formula  system  functional  remark  change in electronic energy from triplet to quintet [eV]
gaseous Fe(acac)3⁺  triplet, cation of: tris(acetylacetonato)iron  PBE0-D3(BJ)//ωB97X-D3(BJ)  the quintet is spin-contaminated, so the true gap may differ much; a ground state's spin is unsure  0.02